Computed values

Formula	Functional	Remark	Result
crystalline MoZrC2 deposited on ZrO2, with 4.5 interfacial O atoms per nm²	r²SCAN	a learned potential made the glass	metal work function after separation from the dielectric 5.066 eV
Hf2Ga–3C-SiC(110) interface	r²SCAN	-	interfacial energy 1.74 J/m^2
hexagonal TaS2(0001)/foordite SnNb2O6(100) stack	r2SCAN+rVV10	this method failed a lab check: work of separation	work of separation W_sep 0.26 J/m^2
rhombohedral BaSnF6(10-10)/SiO2(001) [P4_12_12]	r2SCAN+rVV10 with HSE06 band edges	-	valence band offset ΔE_v (positive if lower in SiO2) -1.65 eV; conduction band offset ΔE_c (positive if lower in SiO2) -1.45 eV
trigonal CaMg2As2(10-11)/phase III KNO3(11-20) stack	r2SCAN+rVV10	-	work of separation W_sep 0.47 J/m^2; d_min (film–substrate) 2.11 angstrom; potential step due to the interface dipole 0.81 eV
α-Ga(001) contact to scheelite-type CaZnF4(001)	r2SCAN+rVV10 with HSE06 band edges	this method failed a lab check: a barrier's change between two metals on one substrate	electron Schottky barrier 1.30 eV; hole Schottky barrier 6.52 eV
Cd–BeTe(110) interface	r2SCAN with HSE06 band edges	this method failed a lab check: a barrier's change between two contacts on one III–V crystal; this method failed a lab check: a barrier's change between two nitrides or other such compounds on Si or Ge	electron Schottky barrier 1.92 eV; hole Schottky barrier 0.49 eV
cubic BP(100)/orthorhombic Ba2ZnBi2(010) stack	r2SCAN+rVV10	-	work of separation W_sep 1.06 J/m^2; d_min (film–substrate) 2.79 angstrom; potential step due to the interface dipole 2.59 eV
fcc Pt(110)/monoclinic Bi2In4S9(001) stack	r2SCAN+rVV10	this method failed a lab check: work of separation	work of separation W_sep 2.09 J/m^2
tetragonal CuAlSe2(110)/zinc-blende BeTe(110) stack	r2SCAN+rVV10	-	ideal work of separation 1.16 J/m^2; closest approach of atoms across the junction 2.21 angstrom; interface dipole barrier 0.12 eV
TiSi–InAs(100) interface	r2SCAN with HSE06 band edges	this method failed a lab check: a barrier's change between two contacts on one III–V crystal; this method failed a lab check: a barrier's change between two nitrides or other such compounds on Si or Ge	electron Schottky barrier -0.30 eV; hole Schottky barrier 0.55 eV
Pt(001) on a LaOBr(001) (matlockite structure) substrate	r2SCAN+rVV10	-	interlayer distance at the interface 2.53 angstrom